Simulation summary

With GW (G₀W₀@HSE06), we obtain for In2O3 (No. 148) (sheared by +0.75% between the [11-20] and [1-100] axes) a calculated energy band gap of 3.02 eV. Measurements on unstrained In2O3 (bixbyite, Ia-3) find a band gap of 2.7 eV (indirect, from optical absorption, approximate).
Calculations on LiScO2 (No. 141) with mBJ yield a calculated energy band gap of 5.23 eV.
With HSE, we obtain for PdZn2 (No. 123) a calculated energy band gap of 0.00 eV.
With r2SCANh, we obtain for wurtzite AlN (No. 186) (sheared by +3% between the [1-100] and [11-20] axes) a calculated energy band gap of 5.64 eV. Measurements on unstrained AlN (wurtzite, P63mc) find a band gap of 6.2 eV (300 K, direct).